Calculated properties

## ordered Hf0.5Zr0.5O2 (Pc, no. 7), pair made of a substitutional Al impurity at the Zr site and a substitutional W impurity at the Hf site (AlZr–WHf), polar orthorhombic phase, Hf and Zr in alternate (001) planes, charge 0, spin 1/2, about C1 symmetry, nucleus: W with 7 O at 1.91 to 2.25 Å, part of the defect and with the most spin
hybrid DFT (HSE06) results
remark: transition-metal guests' couplings missed their lab check; the orbital term is left out, and may be large; the isotropic part lacks core polarization; in a test radical the isotropic part was over 25% off the all-electron value
axial ¹⁸³W hyperfine coupling b (A∥ = a + 2b): -34.7 MHz

## MoCl5 adsorbed on Si(111), with one Cl on each top Si atom, coverage 0.87 per nm², intact
RPBE-D3//r²SCAN+rVV10 results
remark: not checked against measurements; the gap nearly closes, so it's sensitive to the cell and method
adsorption energy (negative if bound): -0.34 eV